DFT results

formula  space group  case  method  remark  result
Sr2NiCuSb2  P-6m2  +2.4% biaxial strain in the (0001) plane  DFT (LDA)  -  atomic volume 24.6 Å3/atom
Nb3AsP2  Fdd2  -  DFT (PBEsol)  -  compression modulus 194 GPa
Zr2Ir3Ga2  R-3m  -  DFT (PBEsol)  -  average DOS within approximately ±0.2 eV of the Fermi level 0.293 states/eV per atom
LiZrPtIn  F-43m  -  DFT (PBEsol)  -  atomic volume 16.8 Å3/atom
Cu3Ni  I4/mmm  -  hybrid DFT (HSE06)  -  average DOS within approximately ±0.2 eV of the Fermi level 0.295 states/eV per atom; average band velocity magnitude at EF 8.537 10⁵ m/s
AuInSn  P2/m  -  PET-MAD-S 1.6 (machine-learned potential)  -  heat of formation -0.04 eV atom⁻¹
HfTa2C2  Immm  -  HSEsol  without LO-TO splitting  highest Γ-point phonon frequency 680 1/cm
Al4SbAs3  P2_1  -  PET-OMAD-S+D3(BJ) (machine-learned potential)  -  atomic volume 21.4 Å3/atom